| compound | system | functional | remark | electric quadrupole coupling constant C_Q of the O-17 nucleus [MHz] | asymmetry parameter of the nuclear quadrupole interaction |
|---|---|---|---|---|---|
| a-InGaZnO4 cooled at a rate of 3 × 10¹² K/s | O atom (bonded to 2 In and 2 Zn; 3.83 Å from the defect) at interstitial H (charge -1; as a hydroxyl; nearest metals Ga at 2.4 Å, Ga at 2.4 Å, Zn at 2.5 Å, In at 3.1 Å and In at 3.2 Å) | r2SCAN | such values missed their lab check; a learned potential made the glass; metals trap two of the electrons, and in HSE06 such forms are almost never as stable as charge +1; includes a lasting rearrangement of the glass; the sign means little, as η is near 1 | -2.88 | 0.90 |